Computed values

Calculations on Al occupying a single Si vacancy 0.6 Å below the δ-Ni2Si(100) surface with Ni termination (axes b < a < c) with BEEF-vdW on rescaled rev-vdW-DF2 geometries (remark: the same calculation in rev-vdW-DF2 missed its lab check on pure metals; the clean slab may be magnetic) yield a substitution energy of Al for Si relative to bulk Al and bulk Si of 0.29 eV.
With CCSD(T)//ωB97X-D3(BJ), we obtain for the gas-phase dissociation ZnH(OtBu) → Zn(OtBu) + H (remark: not checked against measurements) a 0 K bond dissociation energy of 3.46 eV.
With rev-vdW-DF2, we obtain for the reaction W((CH3)3CN)* → W(CH3C(CH2)(CH3)N)* + H* on W(110) (remark: this method missed its lab check; a bond is so stretched that an adsorbate may be little more than its pieces; a ligand is bound by another atom than usual; the barrier may be far too high, as the path may not begin at the reactant's lowest pose) a barrier height from the adsorbed reactant to the transition state of 1.26 eV.
Calculations on the aqueous cleavage of the Si-O bond of Si(CH3)3-OSi(CH3)2(OSi(CH3)3) by acid hydrolysis with H3O⁺ (3 further explicit waters, etchant at 1 mol/L, direct path with no adduct) with ωB97M-V/SMD//B3LYP-D4 (remark: this method missed its lab check; probably too high, as the hydronium must stay beside the bond) yield an activation free energy at 25 °C (largest rise from the reactants or any earlier minimum) of 84.2 kJ mol⁻¹, a common logarithm of the transition-state theory (TST) rate per bond per second in 1 molar etchant at 25 °C of -2.0 and a log k2 (Eyring, per bond, k2 in M⁻¹ s⁻¹, 25 °C, infinite dilution) of -2.0.
Calculations on Ir_2 cluster on the clean TaC(100) surface (unreacted with the surface) with r2SCAN+rVV10 (remark: this method missed its lab check) yield an energy of the heaped or upright form less the flat-lying form of 2.73 eV.
Calculations on TaCl5 adsorbed on a full inhibitor layer of aniline (bound by aniline → C6H6N* + ½ H2; 1.9 per nm²) on Ru (0001), bare (1.57 nm² cell, gas at 10 Pa) with transition-state theory on rev-vdW-DF2//r2SCAN+rVV10 (remark: not checked against measurements; the inhibitors move aside, over an unknown barrier; with estimated vibrations) yield a log10 of the equilibrium fractional coverage by the intact molecule at 400 °C, ignoring reactions of 0.0.
Calculations on Ti_Al in In3AlAs4 (P-43m, No. 215) (an ordered alloy) with DD-RSH-CAM (remark: this method missed its lab check on levels) yield a PL band width W(300 K) for electron capture by the +1 state of 0.25 eV.
Calculations on Ni_Ga in β-Ga2O3 (on the 4i site with 6 O neighbours at a mean 2.00 Å) with HSE06 (remark: this method missed its lab check on levels) yield a PL band width W(300 K) for electron capture by the 0 state of 0.73 eV.
Calculations on an O atom (bonded to 3 In and 1 Zn; 3.04 Å from the defect) at an O vacancy holding one H (charge +1; as H on metal; the missing O was bonded to 2 In, 1 Ga and 1 Zn; nearest metals Ga at 1.8 Å, In at 2.2 Å, In at 2.3 Å, Zn at 2.4 Å and In at 3.6 Å) in amorphous InGaZnO4 generated with a cooling rate of 270 K/ps with r2SCAN (remark: not checked against measurements; a learned potential made the glass; without the cell's charged background, about 0.2 eV higher per unit of positive charge; with the core hole its sign may differ) yield a ΔEB(O 1s, initial state) with respect to the pristine-film O average of -0.11 eV and an initial-state oxygen 1s core-electron binding energy minus that of the same atom without the defect of 0.27 eV.
With r2SCAN-D4/SMD//B3LYP-D4 with no outer waters, we obtain for the conversion of aqueous [Fe(CN)(H2O)5]²⁺ to [Fe(CN)2(H2O)4]⁺ by uptake of CN⁻ and loss of H2O (ligand, in any protonation state: cyanide) (remark: the same calculation in ωB97M-V/SMD missed its lab check; the method's mean absolute error on like measurements is 8.8 log units) a base-10 logarithm of the binding constant K at 25 °C of 12.8.
With HSE06 (partly with r2SCAN force constants) + T-matrix and Boltzmann transport, we obtain for Ru on Si's site in zinc-blende GeSi (F-43m) (ordered model, neutral) (remark: the same calculation in r2SCAN missed its lab check; from a small supercell, whose images affect the defect strongly; the real, disordered material conducts heat much less well) a κL at 300 K with 1 × 10¹⁷ defects/cm³ of 132 W m-1 K-1, a phonon heat conductivity for 1 × 10¹⁸ defects per cubic centimetre at 300 K of 127 W m-1 K-1, a κph (T = 300 K, n_def = 1 × 10¹⁹ cm⁻³) of 102 W m-1 K-1, a lattice thermal conductivity κL (300 K, 1e20 defects/cm³) of 55.6 W m-1 K-1 and a lattice thermal conductivity (LTC) with 1 × 10^21 defects/cm^3 at T = 300 K of 21.6 W m-1 K-1.
Calculations on Al_Mo in rhombohedral MoS2 with r2SCAN+rVV10 with HSE06 band edges (remark: the carriers may be the host's own; this method missed its lab check) yield a trap level Et − Ev (0/−) of 0.38 eV, a trap depth Ec − Et (0/−) of 1.05 eV, a trap level Et − Ev (−/2−) of 0.86 eV and a trap depth Ec − Et (−/2−) of 0.57 eV.